Calculated properties

With HSE12s, we obtain for La2GeBr2 [P-3m1] a computed Eg (direct) of 0.708 eV. With DFT-PBEsol, we obtain for Co3GaAl2In [C2/m, no. 12] (biaxial ε∥ = -1.5%, (001) plane) an average volume per atom of 14 Å³ per atom.